DFT results

EAM (force field) gives the Co-Ni compound Co4Ni (I4/m) a Hill-averaged shear modulus G_H of 65.42 GPa, a modulus of elasticity (Hill average) of 174.8 GPa, an elastic stiffness coefficient c11 of 246.6 GPa, an elastic stiffness coefficient c12 of 129.8 GPa, an elastic stiffness coefficient c13 of 155.4 GPa and an elastic stiffness coefficient c33 of 220.5 GPa.
SevenNet-l3i5 (machine-learned potential) predicts that the Cr-Mn compound Cr3Mn4 (I4/mmm) has a Hill-averaged shear modulus G_H of 74.59 GPa, a modulus of elasticity (Hill average) of 209.8 GPa, an elastic stiffness coefficient c11 of 399.4 GPa, an elastic stiffness coefficient c12 of 352.2 GPa, an elastic stiffness coefficient c13 of 354.0 GPa and an elastic stiffness coefficient c33 of 443.0 GPa.
PET-OMAD-S (machine-learned potential) predicts that the Pd-Au-Ag-Hg compound Pd2Au5AgHg (Cm) has a Hill-averaged shear modulus G_H of 31.50 GPa, a modulus of elasticity (Hill average) of 88.46 GPa, a highest Γ-point phonon frequency of the simulation cell of 165.6 cm^-1, a formation energy referenced to the C2/m phases of Pd2Au5Ag2 and Pd2Au5Hg2 of -2.753 meV per atom, a Poisson's ratio ν_H in the Hill approximation of 0.404 and a longitudinal wave speed c_L in a polycrystal of 3.422 km/s.
WC gives KHBr2 (I4/mcm) a Hill-averaged shear modulus G_H of 7.54 GPa, a modulus of elasticity (Hill average) of 19.09 GPa, an elastic stiffness coefficient c11 of 27.45 GPa, an elastic stiffness coefficient c12 of 14.37 GPa, an elastic stiffness coefficient c13 of 6.89 GPa and an elastic stiffness coefficient c33 of 17.43 GPa.